First-principles data

[transition-state theory on ωB97M-V//r2SCAN+rVV10] amorphous SiO2 with a methylated surface, used as a model of SiOCH, having 2.8 Si-CH3 and 1.4 OH per square nanometer, reaction C-H* + RuO4 → C-(RuO4·H)* at a full inhibitor layer of pivalic acid (bound by tBuCOOH + OH* → C5H9O2* + H2O; 0.7 per nm²), 1.45 nm² cell, gas at 10 Pa (remark: not checked against measurements; one patch of a glass that a learned potential made; the slab may have a lower form; with estimated vibrations): log10 of the rate constant of the reaction from the adsorbed state in s⁻¹ (250 °C) = -1.8
[transition-state theory on ωB97M-V//r2SCAN+rVV10] amorphous Si3N4 with 4.3 NH2 and 4.3 NH per nm², reaction N-H* + Hf(NMe2)4 → N-Hf(NMe2)3* + HNMe2 (Hf(NMe2)4 = tetrakis(dimethylamido)hafnium) at a full inhibitor layer of pivalic acid (bound by tBuCOOH + NH2* → C5H9O2* + NH3; 3.4 per nm²), 1.16 nm² cell, gas at 10 Pa (remark: not checked against measurements; from a constrained structure, not a true saddle; its edge-sharing tetrahedra may be unusually reactive; one patch of a glass that a learned potential made; the slab has a lower form; with estimated vibrations): log10 of the rate constant of the reaction from the adsorbed state in s⁻¹ (250 °C) = -77.3
[transition-state theory on optB88-vdW//r2SCAN+rVV10] clean (111) facet of Cu, reaction Hf(NMe2)4 → Hf(NMe2)3* + NMe2* (Hf(NMe2)4 = tetrakis(dimethylamido)hafnium) at a full inhibitor layer of 3-hexyne (bound by hexyne → C6H9* + ½ H2; 2.7 per nm²), less one molecule per cell,, 1.48 nm² cell, gas at 10 Pa (remark: not checked against measurements; an unconfirmed saddle; the inhibitors move aside, over an unknown barrier; with estimated vibrations): log10 of the rate constant of the reaction from the adsorbed state in s⁻¹ (250 °C) = -8.4
[transition-state theory on ωB97M-V//r2SCAN+rVV10] amorphous Al2O3 with 7.2 OH per nm², reaction [C6H5N]H* + HfCl4 → [C6H5N]HfCl3* + HCl at a full inhibitor layer of aniline (bound by aniline + OH* → C6H6N* + H2O; 4.5 per nm²), less one molecule per cell,, 1.11 nm² cell, gas at 10 Pa (remark: not checked against measurements; one patch of a glass that a learned potential made; the slab has a lower form; with estimated vibrations): log10 of the rate constant of the reaction from the adsorbed state in s⁻¹ (250 °C) = -4.1
[transition-state theory on optB88-vdW//r2SCAN+rVV10] amorphous HfO2 with 6.7 OH per 100 Å² of surface, reaction O-H* + HfI4 → O-HfI3* + HI at a full inhibitor layer of butylphosphonic acid (bound by BuPO3H2 + OH* → PC4H10O3* + H2O; 3.3 per nm²), 1.19 nm² cell, gas at 10 Pa (remark: not checked against measurements; from a constrained structure, not a true saddle; one patch of a glass that a learned potential made; the true top may be higher; with estimated vibrations): log10 of the rate constant of the reaction from the adsorbed state in s⁻¹ (250 °C) = -0.2
[transition-state theory on optB88-vdW//r2SCAN+rVV10] clean (0001) facet of Ru, reaction Hf(NMe2)4 → Hf(NMe2)3* + NMe2* (Hf(NMe2)4 = tetrakis(dimethylamido)hafnium) at a full inhibitor layer of hexanethiol (bound by HexSH → C6H13S* + ½ H2; 5.7 per nm²), 1.57 nm² cell, gas at 10 Pa (remark: not checked against measurements; from a constrained structure, not a true saddle; the inhibitors move aside, over an unknown barrier; with estimated vibrations): log10 of the rate constant of the reaction from the adsorbed state in s⁻¹ (250 °C) = -76.6
[transition-state theory on optB88-vdW//r2SCAN+rVV10] clean (110) facet of Mo, reaction Mo(CO)6 → Mo(CO)5* + CO* at a full inhibitor layer of butanal (bound by butanal → C4H7O* + ½ H2; 5.9 per nm²), 1.54 nm² cell, gas at 10 Pa (remark: not checked against measurements; from a constrained structure, not a true saddle; with estimated vibrations): log10 of the rate constant of the reaction from the adsorbed state in s⁻¹ (250 °C) = -36.9
[transition-state theory on rev-vdW-DF2//r2SCAN+rVV10] clean (0001) facet of Co, reaction Ru(tmm)(CO)3 → Ru(tmm)(CO)2* + CO* (Ru(tmm)(CO)3 = tricarbonyl(trimethylenemethane)ruthenium) at a full inhibitor layer of ethanol (bound by EtOH → C2H5O* + ½ H2; 5.4 per nm²), 1.47 nm² cell, gas at 10 Pa (remark: not checked against measurements; from a constrained structure, not a true saddle; the inhibitors move aside, over an unknown barrier; the top may be a constrained point on the way into the layer; with estimated vibrations): log10 of the rate constant of the reaction from the adsorbed state in s⁻¹ (250 °C) = -3.9
[transition-state theory on optB88-vdW//r2SCAN+rVV10] bare W(110), reaction Zr(NMe2)4 → Zr(NMe2)3* + NMe2* (Zr(NMe2)4 = tetrakis(dimethylamido)zirconium) at a full inhibitor layer of acetic acid (bound by AcOH → C2H3O2* + ½ H2; 7.4 per nm²), less one molecule per cell,, 1.48 nm² cell, gas at 10 Pa (remark: not checked against measurements; a higher saddle may lie on the way; from a constrained structure, not a true saddle; the inhibitors move aside, over an unknown barrier; with estimated vibrations): log10 of the rate constant of the reaction from the adsorbed state in s⁻¹ (250 °C) = -21.8
[transition-state theory on optB88-vdW//r2SCAN+rVV10] amorphous InGaZnO4 with 6.9 OH per 100 Å² of surface, reaction O-[C3H9Si]* + Ru(EtCp)2 → O-Ru(EtCp)* + [C3H9Si]EtCp (Ru(EtCp)2 = bis(ethylcyclopentadienyl)ruthenium) at a full inhibitor layer of (dimethylamino)trimethylsilane (bound by SiMe3(NMe2) + H* → SiC3H9* + C2H7N; 3.4 per nm²), 1.16 nm² cell, gas at 10 Pa (remark: not checked against measurements; crowded by its periodic images; from a constrained structure, not a true saddle; one patch of a glass that a learned potential made; the slab has a lower form; with estimated vibrations): log10 of the rate constant of the reaction from the adsorbed state in s⁻¹ (250 °C) = -46.1
[transition-state theory on rev-vdW-DF2//r2SCAN+rVV10] amorphous TiO2 with 4.1 OH per 100 Å² of surface, reaction O-H* + Ru(EtCp)2 → O-Ru(EtCp)* + EtCpH (Ru(EtCp)2 = bis(ethylcyclopentadienyl)ruthenium) at a full inhibitor layer of 3-hexyne (bound by hexyne + H* → C6H11*; 2.7 per nm²), 1.46 nm² cell, gas at 10 Pa (remark: not checked against measurements; an unconfirmed saddle; one patch of a glass that a learned potential made; with estimated vibrations): log10 of the rate constant of the reaction from the adsorbed state in s⁻¹ (250 °C) = -19.1
[transition-state theory on HSE06-D3(BJ)//r2SCAN+rVV10] 2×1-reconstructed Si(100) with both atoms of each dimer terminated by one H apiece, reaction Si-H* + SiH3(NSi2H6) → Si-NSi2H6* + SiH4, 1.18 nm² cell, gas at 10 Pa (remark: r2SCAN+rVV10 missed its lab check on sticking probabilities; the saddle covers only part of the step; with estimated vibrations): log10 of the rate constant of the reaction from the adsorbed state in s⁻¹ (250 °C) = -3.8
[transition-state theory on HSE06-D3(BJ)//r2SCAN+rVV10] amorphous MoO3 with 4.1 OH per nm² (a model of molybdenum's native oxide), carrying the product of O-H* + MoO2Cl2 → O-MoO2Cl* + HCl, reaction MoO2Cl* + H2 → MoHOCl(OH)*, 1.46 nm² cell, gas at 10 Pa (remark: not checked against measurements; one patch of a glass that a learned potential made; the precursor's own reaction is doubtful): log10 of the rate constant of the reaction from the adsorbed state in s⁻¹ (250 °C) = -5.2
[transition-state theory on optB88-vdW//r2SCAN+rVV10] 2×1-reconstructed Ge(100) with both atoms of each dimer terminated by one H apiece, reaction GeH4 → GeH3* + H*, 1.28 nm² cell, gas at 10 Pa (remark: r2SCAN+rVV10 missed its lab check on sticking probabilities; with estimated vibrations): log10 of the rate constant of the reaction from the adsorbed state in s⁻¹ (250 °C) = -2.7